Simulation summary

When Si-terminated IrSi(011) slab (axes b < a < c) carrying adsorbed HCHO is calculated with RPBE//rev-vdW-DF2 (remark: the same calculation in rev-vdW-DF2 missed its lab check on binding energies), the adsorption free energy in the harmonic approximation at 200 °C and 10 Pa is 0.16 eV, the adsorption free energy in the harmonic approximation at 300 °C and 10 Pa is 0.42 eV and the adsorption free energy in the harmonic approximation at 400 °C and 10 Pa is 0.68 eV. We ran PBEsol ΔSCF on HSE06 geometries on a Si atom (bonded to 4 O at 1.58 to 1.75 Å; 2.6 Å from the defect's centre; 1.2 Å into the amorphous SiO2 from the interface) at an O vacancy (charge +2; 2.7 Å into the amorphous SiO2 from the interface) in a stack of layer of SiO2 on top of Si3N4 (remark: atoms' shifts narrowly missed their lab check; one small model of the interface; a final state kept from drawing electrons into an empty level; the frozen core made Si's shifts 12% too large in test molecules; includes this model's interface dipole) and found that its ΔBE(Si 2p) vs. the interior mean of defect-free amorphous Si3N4 is 3.61 eV, its silicon 2p chemical shift excluding final-state screening, referred to the average photoemission line inside the amorphous Si3N4 film without the defect is 2.83 eV and its Si 2p binding energy shift arising from final-state effects, relative to the average line inside the amorphous Si3N4 in the absence of the defect is 0.78 eV.